Calculated properties

A neutral W vacancy (V_{W}) (next to 2 Se and 4 Te) in WSeTe [Cm] (24-site supercell, all Δμ = 0 relative to the elemental phases) was studied in rVV10, where its E_form equals 2.1 eV.
Within DFT (PBE), FeGeNi₄O₈ [F-43m] (remark: not the ground state) is found to have a ρ of 5.671 g cm⁻³, a mean distance to the closest neighbouring atom of 1.903 angstrom, an a of 8.317 angstrom, an average distance d_avg from Fe to the 4 nearest atoms of 1.891 angstrom and an average distance d_avg from Ge to the 4 nearest atoms of 1.827 angstrom.